| compound | system | method | shortest Ru-Al distance (adsorbate Ru, surface Al) [Å] | shortest C-Ru distance (adsorbate C, surface Ru) [Å] | shortest O-Al distance (adsorbate O, surface Al) [Å] |
|---|---|---|---|---|---|
| Ru(tmm)(CO)3 adsorbed on Al-terminated RuAl(100) precovered with 1.9 tmm per nm² | 1.61 nm² cell, tmm: trimethylenemethane | rev-vdW-DF2 | 2.65 | 2.05 | 1.85 |